Calculations on a C atom (in a molecule with no bond to the surface; bonded to H, 2 C and Ru; one of 8 alike) of intact adsorbed Ru(EtCp)2 on amorphous HfO2 with a surface OH density of 6.7 nm⁻² (areal coverage of 0.84 per square nanometer) with PBEsol ΔSCF on r2SCAN+rVV10 geometries (remark: its lab check passed, but had no case like this; one small patch, and a learned potential made the glass) yield a C 1s core ionization energy (relative to the vacuum level of the surface with no adsorbate, calibrated using one experimental peak) of 289.22 eV.
With PBEsol ΔSCF on r2SCAN+rVV10 geometries, we obtain for a C atom (in a molecule with no bond to the surface; bonded to N and 2 C; C-N 1.37 Å, C-C 1.40 to 1.41 Å) of intact adsorbed benzotriazole on hydroxylated α-Al2O3(0001), with 15.3 bridging OH per nm² (coverage 0.73 per nm²) (remark: its lab check passed, but had no case like this) a C 1s core ionization energy (relative to the vacuum level of the surface with no adsorbate, calibrated using one experimental peak) of 290.13 eV.
With r2SCAN ΔSCF on r2SCAN+rVV10 geometries, we obtain for a C atom (in CO2; bonded to 2 O, and to Si of the surface) of reacted CO2 (inserted into a surface Si-Si bond) on Si(100)-(2×1), with one F on each dimer atom (coverage 0.85 per nm²) (remark: other products may be lower; less sure, as electrons probably drifted into a level that the hole pulls down) a C 1s core ionization energy (relative to the vacuum level of the surface with no adsorbate, calibrated using one experimental peak) of 293.65 eV.
With HSE06 ΔSCF on r2SCAN+rVV10 geometries, we obtain for a C atom (in C5H10O2; bonded to 4 C) of reacted tBuCOOH (turned into C6H13O2 (with CH3 from the slab, on Si)) on a-SiO2 with 2.1 OSiMe3/nm² and 2.1 OH/nm² (areal coverage of 0.69 per square nanometer) (remark: its lab check passed, but had no case like this; one small patch, and a learned potential made the glass; the surface is metastable, as it has a lower form; other products may be lower) a C 1s core ionization energy (relative to the vacuum level of the surface with no adsorbate, calibrated using one experimental peak) of 289.74 eV.